DFT results

ωB97M-V//ωB97X-D3(BJ) run on gas-phase dissociation Pt(OH)(hfac)⁻ → Pt(hfac) + OH⁻, hfac: hexafluoroacetylacetonato (remark: not checked against measurements) finished: D(0 K) = 4.27 eV
ωB97M-V//ωB97X-D3(BJ) run on gas-phase dissociation Cu(nacnac)(C2H4)⁻ (rearranged) → Cu(C2H4)⁻ (as loosely held pieces) + nacnac, nacnac: N,N'-dimethyl-2,4-pentanediiminato (remark: not checked against measurements; the ion is at best metastable) finished: D(0 K) = 2.95 eV
ωB97M-V//ωB97X-D3(BJ) run on gas-phase dissociation Hf(OMe)4(SMe2)⁺ → Hf(OMe)4⁺ + Me2S (remark: not checked against measurements) finished: D(0 K) = 1.63 eV
ωB97M-V//ωB97X-D3(BJ) run on the gas-phase dissociation WCl5(NEt2)⁺ → WCl4(NEt2)⁺ + Cl (remark: not checked against measurements; the ion is at best metastable) finished: D(0 K) = 1.15 eV
ωB97M-V//ωB97X-D3(BJ) run on gas-phase dissociation Hf(OMe)4(NMe3)⁺ (in loosely held pieces) → Hf(OMe)3(NMe3)⁺ + OCH3 (remark: not checked against measurements) finished: D(0 K) = 1.24 eV
ωB97M-V//ωB97X-D3(BJ) run on gas-phase fragmentation of precursor ion [TiF₄(CO)]⁻ (a loose complex) to product ion [TiF₃(CO)]⁻ by neutral loss of F (remark: not checked against measurements) finished: D(0 K) = 5.37 eV
ωB97M-V//ωB97X-D3(BJ) run on gas-phase dissociation W(O)Et4⁻ → WEt4⁻ (rearranged) + O (remark: not checked against measurements) finished: D(0 K) = 8.15 eV
ωB97M-V//ωB97X-D3(BJ) run on gas-phase dissociation SnCl3(hfac)⁻ → SnCl2(hfac)⁻ + Cl, hfac: hexafluoroacetylacetonato (remark: not checked against measurements) finished: D(0 K) = 2.01 eV
ωB97M-V//ωB97X-D3(BJ) run on gas-phase dissociation SbH(iPr)2⁻ → SbH(iPr) + iPr⁻ (remark: not checked against measurements; the ion is at best metastable) finished: D(0 K) = 1.77 eV
ωB97M-V//ωB97X-D3(BJ) run on the gas-phase dissociation TiCl3(dmp)⁺ → TiCl3 + dmp⁺ (rearranged), dmp: 3-dimethylaminopropyl (remark: not checked against measurements; the ion is at best metastable) finished: D(0 K) = -0.57 eV
ωB97M-V//ωB97X-D3(BJ) run on gas-phase dissociation Zr(NMe2)3(OSiH3)⁻ → Zr(NMe2)3 + SiH3O⁻ (remark: not checked against measurements; the ion is at best metastable) finished: D(0 K) = 2.39 eV
ωB97M-V//ωB97X-D3(BJ) run on gas-phase dissociation Se(OH)(OtBu)⁻ → Se(OtBu)⁻ + OH (remark: not checked against measurements) finished: D(0 K) = 1.76 eV
ωB97M-V//ωB97X-D3(BJ) run on gas-phase dissociation IrCp(NCMe)⁺ (rearranged) → Ir(NCMe)⁺ + Cp, NCMe: acetonitrile (remark: not checked against measurements) finished: D(0 K) = 4.59 eV
ωB97M-V//ωB97X-D3(BJ) run on gas-phase dissociation YEt2(NH2)⁺ (rearranged) → YEt(NH2)⁺ (rearranged) + C2H5 (remark: not checked against measurements) finished: D(0 K) = 0.95 eV
ωB97M-V//ωB97X-D3(BJ) run on the gas-phase dissociation Se(NH2)(NEt2)⁻ → Se(NEt2) + NH2⁻ (remark: not checked against measurements; the ion is at best metastable) finished: D(0 K) = 1.38 eV
ωB97M-V//ωB97X-D3(BJ) run on gas-phase dissociation Ru(NH2)(hfac)(CO)2⁻ → Ru(NH2)(CO)2 + hfac⁻, hfac: hexafluoroacetylacetonato (remark: not checked against measurements) finished: D(0 K) = 1.62 eV
ωB97M-V//ωB97X-D3(BJ) run on the gas-phase dissociation MgCp(OtBu)⁻ → MgCp⁻ + OtBu (remark: not checked against measurements; the ion is at best metastable) finished: D(0 K) = 3.13 eV
ωB97M-V//ωB97X-D3(BJ) run on the gas-phase dissociation VHEt3⁺ (rearranged) → VHEt2⁺ (rearranged) + C2H5 (remark: not checked against measurements; unsure, as CCSD(T) disagrees; a ground state's spin is unsure) finished: D(0 K) = 2.76 eV
ωB97M-V//ωB97X-D3(BJ) run on gas-phase dissociation CoCp(CO)(CNMe)⁻ → CoCp(CO) + CNMe⁻ (as loosely held pieces), CNMe: methyl isocyanide (remark: not checked against measurements; the double hybrid and the other functionals disagree; spin-contaminated) finished: D(0 K) = 1.58 eV
ωB97M-V//ωB97X-D3(BJ) run on gas-phase dissociation GaCpMe2⁻ → GaMe2 + Cp⁻ (remark: not checked against measurements) finished: D(0 K) = 1.25 eV
ωB97M-V//ωB97X-D3(BJ) run on the gas-phase dissociation Ni(OH)(dmap)⁻ → Ni(dmap) + OH⁻, dmap: 1-dimethylamino-2-propoxo (remark: not checked against measurements) finished: D(0 K) = 3.02 eV
ωB97M-V//ωB97X-D3(BJ) run on the gas-phase dissociation SiCpF2⁻ → SiF2 + Cp⁻ (remark: not checked against measurements) finished: D(0 K) = 1.40 eV
ωB97M-V//ωB97X-D3(BJ) run on gas-phase formation of Cl⁻ and InCl₂(CO) from the loosely held adduct InCl₃(CO)⁻ (remark: not checked against measurements) finished: D(0 K) = 2.40 eV
ωB97M-V//ωB97X-D3(BJ) run on gas-phase dissociation Zr(NMe2)3(SMe)⁺ → Zr(NMe2)2(SMe) + NMe2⁺ (rearranged) (remark: not checked against measurements) finished: D(0 K) = 2.49 eV